First-principles data

| Formula | System | Theory | Remark | Segregation energy from the same sort of site in bulk CoSi2 (negative if bound) (most stable site) [eV] |
|---|---|---|---|---|
| interstitial O at the Σ5 (310)[001] symmetric tilt grain boundary in fluorite CoSi2 | solute coverage 1.12 atoms/nm² | r2SCAN meta-GGA | not checked against measurements; a lower structure may exist | -1.50 |